Simulation summary

At the HSE06 hybrid DFT level, Rb-site Ba in RbMgH2F [P4/mmm] (1 in 8) shows a computed max. energy gap near EF of 3.547 eV and a computed HOMO-LUMO gap of 0.000 eV.

At the r2SCAN meta-GGA level, neutral Co on the Hf site in Heusler HfCo2Ga (32-atom cell) shows a density of states within about 0.4 eV of the Fermi energy of 0.435 states/eV per atom, a spin polarization around the Fermi energy of 32.07 %, a net spin magnetisation per cell of 13.07 Bohr magnetons and a largest on-site spin moment of 2.198 Bohr magnetons.